{"compound": "r-boron nitride", "space_group": "R3m", "system": "2D sheet, 2 layers", "method": "r2SCAN+rVV10", "cleavage energy [J/m²]": 0.40}
{"compound": "indium monosulfide (InS)", "space_group": "R3m", "system": "2D sheet, 2 layers", "method": "PET-MAD-S 1.6+D3(BJ) (machine-learned potential)", "cleavage energy [J/m²]": 0.32}
{"compound": "rhombohedral bismuth(III) selenide", "space_group": "R-3m", "system": "2D sheet, 2 layers", "method": "PET-OMat-S+D3(BJ) (machine-learned potential)", "cleavage energy [J/m²]": 0.36}
{"compound": "WS2", "space_group": "Pmn21", "system": "sheet, 1 layer", "method": "PBE+D3(BJ)", "cleavage energy [J/m²]": 0.56}
{"compound": "orthorhombic tungsten telluride", "system": "2D sheet, 2 layers", "method": "PBE+D3(BJ)", "cleavage energy [J/m²]": 0.59}
{"compound": "GeS2", "space_group": "P42/nmc", "system": "sheet, 1 layer", "method": "PBE+D3", "cleavage energy [J/m²]": 0.26}
{"compound": "GeSb2Te4", "space_group": "R3m", "system": "sheet, 1 layer", "method": "r2SCAN+rVV10", "cleavage energy [J/m²]": 0.34}
{"compound": "ZrSeTe", "space_group": "P3m1", "system": "2D sheet, 3 layers", "method": "LDA", "cleavage energy [J/m²]": 0.30}
{"compound": "Pt3SeS5", "space_group": "R3", "system": "sheet, 1 layer", "method": "MACE-MPA-0+D3(BJ) (machine-learned potential)", "cleavage energy [J/m²]": 0.68}
{"compound": "Sb2Se2Te", "space_group": "R-3m", "system": "sheet, 1 layer", "method": "revPBE+D3(BJ)", "cleavage energy [J/m²]": 0.65}
{"compound": "InGaSe2", "space_group": "R3m", "system": "sheet, 2 layers", "method": "PBE+D3(BJ)", "cleavage energy [J/m²]": 0.32}
{"compound": "tungsten molybdenum telluride WMoTe4", "space_group": "Cm", "system": "2D sheet, 3 layers", "method": "MACE-MPA-0+D3(BJ) (machine-learned potential)", "cleavage energy [J/m²]": 0.56}